DFT results

Within r2SCAN, V7Pt (110) (Im-3m, no. 229) is found to have a surface energy of 2.75 J/m2.

Experimentally, SrZrO3 (Pnma) has a density of 5.48 g/cm³. Within r2SCAN, orthorhombic perovskite SrZrO3 (Pnma, no. 62) (non-spin-polarized) is found to have a density of 5.42 g/cm³ and a cohesive energy of 6.79 eV/atom.

In the lab, Cu2S (chalcocite, P21/c) shows a formation enthalpy of -80 kJ/mol (298 K). Within r2SCAN, tetragonal Cu2S is found to have a formation energy of -0.20 eV/atom.

Zn4Cr3W(P2O7)4 (P1) was studied in r2SCAN+U, where its formation energy equals -2.23 eV/atom.

Within r2SCAN, Sc11Cu4Al9 (Cmmm, no. 65) is found to have a volume of 18.3 Å³/atom.

MoTeSe (0001) (P-3m1, no. 164) was studied in r2SCAN+rVV10, where its surface energy equals 0.19 J/m2.

A neutral vacancy on the selenium sublattice in Ba2Cu2HfSe5 (C2/m, no. 12) (Se-rich growth conditions) was studied in r2SCANh, where its formation energy equals 3.36 eV.

NiRhGa (P-3m1, no. 164) was studied in r2SCAN, where its volume equals 12.7 Å³/atom.